DFT results

1. Sc3Ru2Pt, (101)-oriented film, ~12 Å thick ({310} of the parent cubic lattice), outermost Ru replaced by Co: HSE06 calculated band gap 0.00 eV
2. Be2HgZnTe4 (space group P3m1): PET-MAD-S 1.6 (machine-learned potential) volume 27.2 Å³ per atom
3. tetragonal ordered Ga0.8Al0.2Sb (space group I-4m2): LDA calculated gap between filled and empty levels 0.109 eV
4. triclinic Pt2Au2Cu3 (space group P-1), neutral platinum on the copper site (Pt(Cu)) (next to 4 Au, 6 Cu and 2 Pt), relative to the pure elements, supercell of 28 atoms: r²SCAN defect formation energy 0.13 eV
5. rhombohedral K4CdCl6 (space group R-3c), neutral vacant potassium site (Va(K)) (6-fold site), relative to the pure elements, supercell of 44 atoms: LDA (remark: doubtful: it includes the strain energy of another functional's geometry) defect formation energy 5.45 eV
6. Sn2GeSi (space group I-42d), (110) surface, 6.4 Å film, hydrogen-capped: PBEsol+D3(BJ) ionization potential 4.63 eV
7. monoclinic Sc4TiO4Se4 (space group C2/m), (100) surface plane, film 19.7 angstroms in thickness: PBEsol surface energy 0.86 J/m²
8. triclinic Mg3Cd3S2Te4 (space group P1), neutral tellurium on the cadmium site (Te(Cd)) (site 1 of 3), 36-site supercell: HSE06 calculated widest gap near the Fermi level 1.647 eV, calculated gap between filled and empty levels 1.647 eV
9. Ba5Ga2Sb (space group Fmmm), neutral Sb vacancy, 32-atom cell, from the pure elements: r²SCAN defect formation energy 3.68 eV
10. chalcopyrite CdSnP2, bromine at the phosphorus position (Br(P)), 1 out of 16: HSE06 calculated widest gap near the Fermi level 0.715 eV, calculated gap between filled and empty levels 0.715 eV [expt.: undoped CdSnP2 (chalcopyrite, I-42d): band gap 1.17 eV (298 K, direct)]
11. In3PAsSb (space group P-4m2), neutral P interstitial, 24-atom cell, from the pure elements: PET-OMAD-S (machine-learned potential) defect formation energy 1.91 eV
12. trigonal Ti3InS6 (space group P-3m1): r2SCAN+rVV10 density of states within about 0.4 eV of the Fermi level 0.372 states/eV per atom